When a slab model of the orthorhombic Pca21 ZrO2 (100) surface (free-standing, 6 cation layers) (polar axis c, with 1 NH3 taken up on each face per 26 Å² cell) is calculated with r²SCAN+rVV10 (remark: not checked against measurements), the spacing between cation layers 1 and 2 (counted from the surface, mean of both faces) is 2.640 Å, the spacing between cation layers 2 and 3 (counted from the surface, mean of both faces) is 2.647 Å and the spacing between cation layers 3 and 4 (counted from the surface, mean of both faces) is 2.643 Å.
We ran ωB97M-V//ωB97X-D3(BJ) on the fragmentation of an isolated C3F3 molecule into CF2C⁻ and CF upon electron attachment (parent molecule: trifluoropropargyl radical) (remark: not checked against measurements) and found that its thermochemical threshold energy at 0 K is 2.94 eV.
When an In atom (bonded to 6 O at 2.06 to 2.30 Å) in amorphous phase of InGaZnO4 (3 K/ps quench) (defect-free, quenched sample 3) is calculated with DFT (r2SCAN) (remark: such values missed their lab check, which had only other elements; a learned potential made the glass), the quadrupole coupling C_Q of ¹¹⁵In is -180 MHz and the field-gradient asymmetry η is 0.67.
When the Pd–vacancy pair moving on the Al sublattice in α-Al (path: the lowest for long-range travel) is calculated with DFT (r2SCAN), the migration barrier is 1.00 eV.
When Mo migration by the vacancy mechanism in MoN (Pnma) (self-diffusion, axes b < c < a) is calculated with DFT (r2SCAN), the relaxation volume (in the lowest state) is -5.4 Å³ and the relaxation volume (at the transition state) is -1.7 Å³.
When the reaction Ru(C6H6)(chd) → C12H13Ru* + H* (by C-H scission; Ru(C6H6)(chd) = (benzene)(1,3-cyclohexadiene)ruthenium) on clean (0001) facet of Co (0.84 nm² cell) is calculated with r²SCAN+rVV10 (remark: crowded by its periodic images), the C-H distance at the transition state (a bond that the reaction breaks) is 1.67 Å and the lower bound on the transition state's imaginary frequency is 931 cm-1.
When the reaction Hf(NMe2)4 → HfC8H24N4(H)* (in which the surface's O-H bond parts, with what it took from the surface in brackets; Hf(NMe2)4 = tetrakis(dimethylamido)hafnium) at a full inhibitor layer of (dimethylamino)trimethylsilane (bound by SiMe3(NMe2) + H* → SiC3H9* + C2H7N; 2.5 per nm²) on amorphous HfO2 with 6.7 OH per nm² (1.19 nm² cell) is calculated with rev-vdW-DF2//r²SCAN+rVV10 (remark: not checked against measurements; a product has no bond to the surface, and might desorb; one patch of a glass that a learned potential made), the reaction energy (from the separated reactants to the adsorbed products) is -0.58 eV.
We ran r²SCAN+rVV10 on the reaction Al(hfac)* + 2 F* → Al vacancy + AlF2(hfac)(g) at a top Al atom (originally bonded to 5 F) on amorphous AlF3 (a-AlF3) (1.39 nm² cell) (remark: not checked against measurements; one site of one small amorphous model) and found that its desorption energy of the etch product is 3.84 eV.
When the gas-phase ligand exchange MoI4 + AlCl3 → MoClI3 + AlCl2I is calculated with ωB97X-D3(BJ), the Mo-I distance (reacting bond in the first reactant) is 2.53 Å, the Mo-I Mayer bond order (reacting bond in the first reactant) is 1.28, the Hirshfeld charge on the Mo in the first reactant is 0.34 e, the Al-Cl distance (reacting bond in the second reactant) is 2.07 Å, the Al-Cl Mayer bond order (reacting bond in the second reactant) is 1.27 and the Hirshfeld charge on the Al in the second reactant is 0.54 e.
We ran ωB97X-D3(BJ) on the gas-phase abstraction Pt(CH3)2(cod) + Cl → Pt(cyclo[CH2CH2CHCHCH2CHCHCH])(CH3)2 + HCl (cod: 1,5-cyclooctadiene) and found that its reaction entropy at 298 K and 1 bar is 37.6 J/(mol K) and its zero-point contribution to the reaction enthalpy is -19.3 kJ/mol.
We ran binary-encounter-Bethe (BEB) theory on Hartree-Fock orbitals with an ωB97M-V threshold on gaseous BiPh2 (name: diphenylbismuth) (remark: not checked against measurements) and found that its peak total electron-impact ionization cross section is 29.5 Å² and its electron energy at the peak of the ionization cross section is 70 eV.
We ran DFT (r2SCAN) on an O atom (bonded to 2 In and 2 Zn; 3.06 Å from the defect) at an O vacancy (charge 0; the missing O was bonded to 2 In and 2 Zn; nearest metals In at 1.7 Å, Zn at 2.2 Å, In at 2.4 Å, Zn at 2.6 Å and Zn at 3.3 Å) in a-InZnO (In:Zn = 2:1) (remark: such values missed their lab check; a learned potential made the glass) and found that its quadrupole coupling C_Q of ¹⁷O is 2.44 MHz and its field-gradient asymmetry η is 0.34.
We ran ωB97X-D3(BJ) on the transition state for WF6 + cyclo[OSiH2OSiH2OSiH2OSiH2] → W(OSiH2OSiH2OSiH2OSiH2F)F5 in the gas phase (singlet path; second reactant: a molecular model of a siloxane ring of four Si; surface modeled: silica) and found that its magnitude of the imaginary frequency is 129 cm-1 and its total Hirshfeld charge on the first reactant's atoms is 0.02 e.
When the reaction Si2H6(g) → SiH3* + SiH3* (dissociative adsorption; SiH3 goes to the P atom and SiH3 to the Si atom) at the two atoms of one dimer (bare Si and bare P) on otherwise H-covered Si(001)-2×1 (2.36 nm² cell) is calculated with transition-state theory on RPBE//r²SCAN+rVV10 (remark: r2SCAN+rVV10 missed its lab check on barriers), the log10 of the rate of crossing the barrier in s⁻¹ (from the gas at 1 Torr, per free site, 400 °C) is -3.5, the log10 of the rate of crossing the barrier in s⁻¹ (from the gas at 1 Torr, per free site, 600 °C) is -2.0, the log10 of the rate of crossing the barrier in s⁻¹ (from the gas at 1 Torr, per free site, 800 °C) is -1.1 and the log10 of the rate of crossing the barrier in s⁻¹ (from the gas at 1 Torr, per free site, 1000 °C) is -0.4.
We ran RPBE//r²SCAN+rVV10 on the reaction O-Hf(C5H5)(NMe2)2* + HCOOH → O-Hf(C5H5)(NMe2)(O2CH)* + HNMe2 (co-reactant's ligand exchange; following O-H* + HfCp(NMe2)3 → O-Hf(C5H5)(NMe2)2* + HNMe2; the grafted Hf is bonded to one O of the surface) on low-cristobalite SiO2(101) with 4.9 single silanol groups per square nanometre (1.63 nm² cell) (remark: not checked against measurements) and found that its adsorption energy before reaction (negative if bound) is 0.05 eV, its reaction energy (from the separated reactants to the separated products) is -1.04 eV, its reaction energy (from the separated reactants to the separated products, at the best site found) is -0.93 eV, its reaction energy (from the separated reactants to the adsorbed products, before desorption) is -0.31 eV and its desorption energy of the gaseous product is -0.73 eV.
We ran RPBE//rev-vdW-DF2 on the reaction CN* → C* + N* on Mo/Si-terminated tetragonal MoSi2(110) and found that its activation barrier from the adsorbed reactant is 1.46 eV.
We ran scalar-relativistic PBE0 on an isolated pair of neutral Tc and Hf atoms (lowest electronic state found, head-on collision, by centre-of-mass energy) (remark: not checked against measurements; lacks spin-orbit coupling, which matters here) and found that its distance of closest approach (at 1 eV) is 1.674 Å, its distance of closest approach (at 3 eV) is 1.620 Å, its distance of closest approach (at 10 eV) is 1.508 Å, its distance of closest approach (at 30 eV) is 1.352 Å and its distance of closest approach (at 100 eV) is 1.138 Å.
When a metal with a share of the trapped electrons at interstitial H (charge -1; with two electrons trapped on metals) in a-InZnO (In:Zn = 1:1) is calculated with HSE06 ΔSCF on r²SCAN geometries (remark: not checked against measurements; a learned potential made the glass; some sites may ionize in a larger cell; most sites include a lasting rearrangement of the glass; most sites are probably less stable than at charge +1), the scatter (1σ) of the core-level Zn 2p binding-energy shift (over 6 sites where that is Zn) is 0.23 eV.
When YGa6 (P4/nbm) (r2SCAN structure) is calculated with r²SCAN + spin-orbit coupling, the ballistic conductance per area (across the (001) plane) is 0.198 ×10¹⁵ S/m², the ballistic conductance per area (across the (100) plane) is 0.307 ×10¹⁵ S/m², the ballistic conductance per area (across the (110) plane) is 0.352 ×10¹⁵ S/m², the ballistic conductance per area (across the (101) plane) is 0.277 ×10¹⁵ S/m² and the ballistic conductance per area (across the (111) plane) is 0.317 ×10¹⁵ S/m².
We ran rev-vdW-DF2 on SiCl2* → SiCl* + Cl* on Ru(0001) precovered with 15.7 Si/nm² (1.02 nm² cell) (remark: not checked against measurements; the layer is metastable) and found that its reaction energy (each species adsorbed separately) is -0.19 eV.
When Ni at an interstitial site in 4H-SiC (4H polytype, charge +1, spin 1/2, about Cs symmetry, nucleus: Ni with 4 C at 1.90 to 2.07 Å and 6 Si at 2.22 to 2.37 Å, part of the defect and with the most spin) is calculated with r²SCAN on HSE06 geometries (remark: transition-metal guests' couplings missed their lab check; the orbital term is left out, and may be large), the axial ⁶¹Ni hyperfine coupling b (A∥ = a + 2b) is 40.9 MHz.
When Ta replacing In in ordered In0.125Al0.875N (Cm) (an ordered alloy) is calculated with DFT (r2SCAN), the distance from the Ta atom to its nearest neighbour, N (charge +2) is 1.94 Å, the displacement of the Ta atom from the lattice site (charge +2) is 0.05 Å, the distance from the Ta atom to its nearest neighbour, N (charge +1) is 1.97 Å, the displacement of the Ta atom from the lattice site (charge +1) is 0.10 Å, the distance from the Ta atom to its nearest neighbour, N (charge 0) is 1.93 Å and the displacement of the Ta atom from the lattice site (charge 0) is 0.21 Å.
We ran DFT (r2SCAN) on an O monovacancy in alpha-Al2O3 (net spin 1 μB at charge +1 and 0 μB at charge 0) (remark: such values missed their lab check) and found that its relaxation energy (charge +1, from the geometry of charge 0) is 1.64 eV, its Huang Rhys factor (charge +1, from the geometry of charge 0) is 26, its effective phonon energy (charge +1, along the +1/0 configuration coordinate) is 55 meV, its relaxation energy (charge 0, from the geometry of charge +1) is 1.58 eV, its Huang Rhys factor (charge 0, from the geometry of charge +1) is 26 and its effective phonon energy (charge 0, along the +1/0 configuration coordinate) is 54 meV.
We ran rev-vdW-DF2 on Al/Ni-terminated NiAl(110) with one Al atom 4.2 Å below the surface replaced by Pd (remark: this method missed its lab check on pure metals) and found that its substitution energy (Pd taken from solid Pd, Al returned to solid Al) is 0.79 eV.